| Formula | Case | Functional | Remark | Result |
|---|---|---|---|---|
| gaseous CF3CH=CHCF3 | name: (E)-1,1,1,4,4,4-hexafluoro-2-butene | ωB97X-D3(BJ) | - | net charge on each F atom from Hirshfeld population analysis -0.08 e; Hirshfeld charge on each C atom that bears no H 0.22 e; net Hirshfeld charge on each CH fragment 0.01 e |
| gaseous CF3CHFCF3 | name: 1,1,1,2,3,3,3-heptafluoropropane | ωB97X-D3(BJ) | - | net charge on each F atom from Hirshfeld population analysis -0.07 e; Hirshfeld charge on each C atom that bears no H 0.20 e; stockholder (Hirshfeld) charge on the CH group 0.07 e |
| gaseous (COF)2 | name: oxalyl fluoride | ωB97X-D3(BJ) | - | net charge on each F atom from Hirshfeld population analysis -0.04 e; net charge on each C atom from Hirshfeld population analysis 0.23 e; net charge on each O atom from Hirshfeld population analysis -0.19 e |
| gaseous CF3SO3H | name: trifluoromethanesulfonic acid | ωB97X-D3(BJ) | - | net charge on each F atom from Hirshfeld population analysis -0.06 e; Hirshfeld charge q(C) 0.20 e; Hirshfeld charge q(S) 0.51 e; stockholder (Hirshfeld) charge on the OH group 0.04 e; Hirshfeld charge on each O atom that bears no H -0.27 e |
| gaseous Si2F6 | name: hexafluorodisilane | ωB97X-D3(BJ) | - | net charge on each F atom from Hirshfeld population analysis -0.17 e; net charge on each Si atom from Hirshfeld population analysis 0.52 e |
| gaseous 1,3,5-C6H3F3 | name: 1,3,5-trifluorobenzene | ωB97X-D3(BJ) | - | net charge on each F atom from Hirshfeld population analysis -0.06 e; Hirshfeld charge on each C atom that bears no H 0.07 e; net Hirshfeld charge on each CH fragment -0.01 e |
| gaseous 2-C4F6⁺ | doublet, cation of: hexafluoro-2-butyne | ωB97X-D3(BJ) | - | net charge on each F atom from Hirshfeld population analysis 0.00 e; lowest C Hirshfeld atomic charge 0.20 e; highest q_Hirshfeld among the C atoms 0.29 e; minimum stockholder (Hirshfeld) spin population at an individual F atom 0.00; max. Hirshfeld spin on any one F atom 0.03; minimum stockholder (Hirshfeld) spin population at an individual C atom 0.01 |
| gaseous c-C4H6F2 | name: 1,1-difluorocyclobutane | ωB97X-D3(BJ) | - | net charge on each F atom from Hirshfeld population analysis -0.10 e; partial charge (Hirshfeld) of the C not bound to any H 0.12 e; least positive CH2 fragment charge (Hirshfeld) 0.02 e; highest Hirshfeld charge on any CH2 group 0.03 e |
| gaseous c-C4F8⁻ | doublet, anion of: octafluorocyclobutane | ωB97X-D3(BJ) | - | net charge on each F atom from Hirshfeld population analysis -0.14 e; net charge on each C atom from Hirshfeld population analysis 0.03 e; Hirshfeld spin on each F 0.06; Hirshfeld spin on each C 0.14 |
| gaseous C2F5CN⁺ | doublet, much stretched, cation of: pentafluoropropionitrile | ωB97X-D3(BJ) | DFT may falsely share the charge between the ion's pieces | net charge on each F atom from Hirshfeld population analysis 0.06 e; lowest C Hirshfeld atomic charge 0.09 e; highest q_Hirshfeld among the C atoms 0.36 e; Hirshfeld charge q(N) -0.02 e; minimum stockholder (Hirshfeld) spin population at an individual F atom 0.07; max. Hirshfeld spin on any one F atom 0.09 |
| gaseous CF3CO⁺ | singlet, cation of: trifluoroacetyl radical | ωB97X-D3(BJ) | - | net charge on each F atom from Hirshfeld population analysis 0.03 e; lowest C Hirshfeld atomic charge 0.35 e; highest q_Hirshfeld among the C atoms 0.43 e; Hirshfeld charge q(O) 0.12 e |
| gaseous N2F4⁺ | doublet, cation of: tetrafluorohydrazine | ωB97X-D3(BJ) | - | net charge on each F atom from Hirshfeld population analysis 0.12 e; net charge on each N atom from Hirshfeld population analysis 0.25 e; Hirshfeld spin on each F 0.09; Hirshfeld spin on each N 0.32 |
| gaseous CF3OO⁻ | singlet, anion of: trifluoromethylperoxyl radical | ωB97X-D3(BJ) | - | net charge on each F atom from Hirshfeld population analysis -0.14 e; Hirshfeld charge q(C) 0.20 e; lowest O Hirshfeld atomic charge -0.53 e; highest q_Hirshfeld among the O atoms -0.22 e |
| gaseous Si2F6⁺ | doublet, cation of: hexafluorodisilane | ωB97X-D3(BJ) | - | net charge on each F atom from Hirshfeld population analysis -0.09 e; net charge on each Si atom from Hirshfeld population analysis 0.78 e; Hirshfeld spin on each F 0.06; Hirshfeld spin on each Si 0.33 |
| gaseous N2F4 | name: tetrafluorohydrazine | ωB97X-D3(BJ) | - | net charge on each F atom from Hirshfeld population analysis -0.03 e; net charge on each N atom from Hirshfeld population analysis 0.08 e |
| gaseous PhCF3 | name: trifluoromethylbenzene | ωB97X-D3(BJ) | - | net charge on each F atom from Hirshfeld population analysis -0.09 e; lowest Hirshfeld charge on any C atom not bonded to H -0.05 e; highest Hirshfeld net atomic charge on one carbon with no bonded hydrogen neighbours 0.24 e; net Hirshfeld charge on each CH fragment 0.02 e |
| gaseous CHF2CHF2⁺ | doublet, cation of: 1,1,2,2-tetrafluoroethane | ωB97X-D3(BJ) | - | net charge on each F atom from Hirshfeld population analysis 0.05 e; net Hirshfeld charge on each CH fragment 0.40 e; Hirshfeld spin on each F 0.10; Hirshfeld spin population ρ_s of each CH group 0.30 |
| gaseous (COF)2⁺ | doublet, cation of: oxalyl fluoride | ωB97X-D3(BJ) | - | net charge on each F atom from Hirshfeld population analysis 0.11 e; net charge on each C atom from Hirshfeld population analysis 0.36 e; net charge on each O atom from Hirshfeld population analysis 0.03 e; Hirshfeld spin on each F 0.05; Hirshfeld spin on each C 0.09; Hirshfeld spin on each O 0.36 |